Computed values

Hf$_{2}$TaC$_{3}$ (I4/mmm, No. 139); PBE; a 3.244 Å; unit cell dimension c 13.73 Å
Na$_{2}$Li$_{2}$SeS$_{3}$ (P3m1, No. 156); PBE; electron effective mass m* 0.42 m0
HfTiN$_{2}$BrCl (Pm, No. 6); PBE+D3(BJ); heat of formation -1.68 eV per atom
Pb$_{3}$ZrTi$_{2}$O$_{9}$ (P4mm, No. 99); HSE06; calculated widest gap in the density of states around E$_{F}$ 2.889 eV; calculated highest occupied to lowest unoccupied eigenvalue gap 2.889 eV
WHfTi$_{2}$O$_{8}$ (P2, No. 3); revPBE (remark: doubtful: it includes the strain energy of another functional's geometry); heat of formation -2.65 eV per atom
SnSiO$_{4}$ (Cmmm, No. 65), fluorine incorporated on the oxygen sublattice (3-fold site), 1 in 16; r2SCAN (remark: doubtful: it includes the strain energy of another functional's geometry); substitutional energy 1.93 eV
rutile VO2 (P42/mnm), (100) surface, 11.5 Å film; PBE; vacuum work function 5.81 eV [measured: VO2 (P21/c): work function = 4.81 eV]
LiTi$_{2}$O$_{4}$ spinel; PBE+D2; density of electronic states g(E) within roughly 0.4 eV on either side of the Fermi level 0.350 states/eV per atom
pyrite-type PtP$_{2}$, (001) surface, 11.4 Å film; HSE06@PBE (remark: doubtful: the step to a band edge, which was taken from another method's bands, may not hold here); ionisation energy 5.64 eV
HfTiO$_{4}$ (Pmma, No. 51), (100) surface, 3.9 Å film; r2SCAN; CBM depth below vacuum 4.23 eV
BaZnBO3F (P-6), neutral F vacancy, 28-atom cell; PBE; total spin moment per cell 1 μB; max. atomic spin moment m$_{s}$ 0.102 μB
NaLiS$_{2}$ (C2/m, No. 12), (010) surface, 6.9 Å film; LDA; ionisation energy 4.49 eV